GGA-PBEsol predicts that ZrMnZn3Cu [R3m] has a formation energy from the elements of -0.1 eV/atom.
GGA-PBEsol gives NaLiB2C2 [P-3m1, no. 164] (periodic 3/3 multilayer) a formation energy from the elements of -0.2 eV/atom.